[r2SCAN] Ge2Si in P-3m1, (10-10) surface, 6.8 Å film, hydrogen-capped: ionization potential = 4.93 eV
[r²SCAN+D3(BJ)] Ti2Se3 in P2_1/m, (010) surface, 7.0 Å film: ionization potential = 4.98 eV
[PBEsol] CdSrAsI in R-3m, sheet, 2 layers: ionization potential = 5.46 eV
[TM] BaSrTe2 in R3m, (11-20) surface, 4.7 Å film: ionization potential = 4.28 eV
[BEEF-vdW] AlGaB2P4 in Cm, (010) surface, 3.5 Å film: ionization potential = 6.01 eV
[HSE06] AuAlS2 in P42/m, (101) surface, 8.3 Å film: ionization potential = 6.96 eV
[HISS] W2S3Te in C2/m, sheet, 4 layers: ionization potential = 4.72 eV
[r²SCAN+rVV10] CuTlSe in P4/nmm, sheet, 1 layer: ionization potential = 3.31 eV
[PBEsol] SnHfS3Se in Imm2, (110) surface, 10.4 Å film: ionization potential = 6.05 eV
[GAM] NaLiTe in Pnma, (010) surface, 9.1 Å film: ionization potential = 4.43 eV
[r²SCAN+D3(BJ)] Bi2SrO4 in R-3m, sheet, 2 layers: ionization potential = 4.66 eV
[PBEsol] BaZrO3 (barium zirconium oxide) in R-3c, (11-20) surface, 5.9 Å film: ionization potential = 4.84 eV
[HSEsol] Al2BP2As in I-4m2, (100) surface, 9.1 Å film: ionization potential = 5.40 eV
[PBEsol+D3(BJ)] InNa5O4 in Pmmn, (100) surface, 11.0 Å film: ionization potential = 3.56 eV
[r2SCAN] CsC2N5 in C2/c, (001) surface, 15.0 Å film: ionization potential = 6.83 eV
[SG4] GaHg2CsSe4 in I222, (001) surface, 9.1 Å film: ionization potential = 5.44 eV